Calculated properties

WO$_2$F$_2$ [Pmc2$_1$]
functional: r2SCAN+rVV10
self-trapped hole (STH) level above E$_v$: 1.57 eV
self-trapping energy of the hole polaron: 0.432 eV

Ce3Th4O14 [C2/m]
functional: r²SCAN
self-trapped hole (STH) level above E$_v$: 0.85 eV
self-trapping energy of the hole polaron: 0.186 eV

RbNd2CuS4 [Cmcm]
functional: r2SCAN+rVV10
self-trapped hole (STH) level above E$_v$: 0.36 eV
self-trapping energy of the hole polaron: 0.08 eV

scheelite TcRbO$_4$
functional: r²SCAN
self-trapped hole (STH) level above E$_v$: 2.16 eV
self-trapping energy of the hole polaron: 0.781 eV